Simulation summary

At the r²SCAN level, tetragonal V7Cr (space group I4/mmm, no. 139) (+3% isotropic strain within the (001) plane) shows a lattice constant a of 4.306 Å, a lattice constant c of 11.48 Å, a density of 6.373 g/cm³, a mean distance to the nearest neighbour of 2.578 Å, a shortest distance from Cr to its first shell of neighbours of 2.573 Å and a longest distance from Cr to its first shell of neighbours of 2.573 Å. At the r²SCAN level, orthorhombic Y2RhGe (space group Amm2, no. 38) (keeping the Y2AuGe lattice) shows a theoretical band gap of 0.00 eV. According to GGA-PBEsol, FrBa2F5 (space group I4/mmm) (on the lattice of FrPb2F5) (remark: without LO-TO splitting) has a highest zone-center phonon of 369 cm⁻¹. According to DFT-LDA, tetragonal AgCuAl2S4 (space group I-42m, no. 121) (remark: without LO-TO splitting) has a highest zone-center phonon of 452 cm⁻¹. According to HSE, monoclinic CdHg2ZnTe3S (space group Cm, no. 8) has a volume of 31.2 Å³ per atom. According to r²SCAN, monoclinic Mg2ZnO3 (space group C2/m, no. 12) has a lattice constant a of 5.180 Å, a lattice constant b of 8.968 Å, a lattice constant c of 5.172 Å, a density of 4.752 g/cm³, a mean distance to the nearest neighbour of 2.100 Å and a β of the conventional cell of 109.5 °. At the HSE level, orthorhombic Nb5Ir (space group Cmmm, no. 65) (keeping the V5Ir lattice) shows a lowest optical phonon at the zone centre (negative if imaginary) of 170.2 cm⁻¹. According to r²SCAN, monoclinic SrGeAs2O8 (space group C2/m, no. 12) has a formation energy of -1.88 eV per atom.